Computed values

Ca$_4$Pd$_4$LiZn in C2/m / PBEsol / elastic Debye temperature: 279.1 K
Sc$_3$SeP$_2$ in Immm / HSE06 / calculated band gap: 0.00 eV
CaCd$_2$Ga$_2$N$_4$ in Cm, in the unit cell of CaMg$_2$Ga$_2$N$_4$ / r²SCAN / mean distance to the nearest neighbour: 2.007 Å / mean distance from the Cd site to its 4 nearest neighbours: 2.241 Å
Zr$_4$PdPt$_3$Ge$_4$ in P$\bar{4}$3m / HSE06 / calculated band gap: 1.29 eV
In2AlAsSb2 in P3m1, +2% biaxial strain in the (0001) plane, other dimensions held / r2SCAN+SOC / energy relative to the unstrained cell: 8.910 meV/atom / mean in-plane stress, positive in tension: 2.209 GPa
Pt$_7$Ni$_2$ in P$\bar{3}$1m, (11$\bar{2}$0) biaxial strain, ε$_∥$ = +2.4%, ε$_⊥$ = 0 / r²SCAN / mean distance to the nearest neighbour: 2.705 Å / shortest distance from Ni to its first shell of neighbours: 2.697 Å / longest distance from Ni to its first shell of neighbours: 2.823 Å
Cu$_2$Si in P$\bar{6}$2m / PET-MAD-S 1.6 (machine-learned potential) / elastic constant C44: 20.67 GPa / Poisson's ratio (Hill average): 0.366 / longitudinal speed of sound in a polycrystal: 4.994 km/s / transverse speed of sound in a polycrystal: 2.295 km/s / elastic Debye temperature: 336.6 K
Ta$_{10}$ZrV in C2/m / HSE06 / volume: 18.1 Å³/atom